amorphous InGaZnO4, In atom (bonded to 4 O and 2 H; to 5 O without the defect; 1.81 Å from the defect) at an O vacancy holding two H (charge 0; as two H on metals; the missing O was bonded to 3 In and 1 Zn; nearest metals In at 1.8 Å, Zn at 2.0 Å, In at 2.2 Å, In at 2.6 Å and Ga at 3.5 Å); DFT-r2SCAN (remark: such values missed their lab check, which had only other elements; a learned potential made the glass; includes a lasting rearrangement of the glass); nuclear quadrupole interaction constant C_Q(¹¹⁵In): 232 MHz; electric field gradient asymmetry parameter: 0.82